DFT results

| crystal | symmetry | system | method | remark | calculated electronic band gap [eV] |
|---|---|---|---|---|---|
| orthorhombic tantalum nickel silicide (TaNi₂Si₂) | Fmmm, no. 69 | - | HSEsol | - | 0.00 |
| tetragonal lanthanum iron aluminum oxide (La₂FeAlO₆) | I4/m, no. 87 | (001) plane strained biaxially by -1.5% | HSE06 | not the ground state; doubtful: two programs disagree under PBEsol | 3.63 |